First-principles data

## orthorhombic PtGe
r2SCAN results
pressure coefficient of the highest zone-center phonon frequency: 1.96 cm⁻¹ per GPa
mode Grüneisen parameter of the highest-frequency zone-center phonon: 1.25
dω/dP of the highest Raman-active mode: 1.96 cm⁻¹ per GPa
smallest zone-centre mode Grüneisen parameter γ_i (ω > 50 cm⁻¹): 1.25
bulk modulus K under hydrostatic loading: 161 GPa
maximum zone-center phonon frequency without the nonanalytic correction: 252 cm-1